DFT results

HSE06-D3(BJ)//r2SCAN+rVV10 run on H-terminated Si(001)-(2×1) except at the reaction site, reaction AsH2* + H* → AsH* + H2(g) (elimination from an adsorbed fragment; the group's H leaves with the other site's H) at neighbouring atoms of two dimers in one row (Si-AsH2 and Si-H), 2.36 nm² cell (remark: not checked against measurements; a spin crossing wasn't calculated; its electronic state is in doubt; the saddle may be that of another motion) finished: activation barrier = 2.09 eV, overall barrier (largest rise from any state to a later one, desorption included) = 2.11 eV
optB88-vdW//r2SCAN+rVV10 run on amorphous SiO2 with 4.1 OH per 100 Å² of surface, reaction O-H* + MoO2Br2 → O-MoOBr2(OH)*, 1.45 nm² cell (remark: r2SCAN+rVV10 missed its lab check on barriers; one patch of a glass that a learned potential made; the slab has a lower form) finished: activation barrier (from the adsorbed state) = 0.77 eV, transition-state energy (relative to the separated reactants) = -0.29 eV
RPBE//r2SCAN+rVV10 run on H-covered Si(001)-2×1, reaction H* + H* → H2(g) (recombinative desorption) at facing atoms of two dimer rows (Ge-H and Ge-H), 2.36 nm² cell (remark: r2SCAN+rVV10 missed its lab check on barriers; the path was followed in a higher electronic state) finished: activation barrier = 1.82 eV, reverse barrier (from the adsorbed products) = 0.31 eV